Calculated properties

According to r2SCAN, SiGe3 (P3m1, #156) ((0001) plane strained biaxially by +1.5%) has a lattice strain perpendicular to the (0001) planes of -0.376 %.

At the PBEsol+DMFT level, BaAg2MnS4 (I222) shows a largest persistent d-electron local moment in the paramagnet of 3.308 μ_B and a largest instantaneous d-shell magnetic moment of 3.534 μ_B.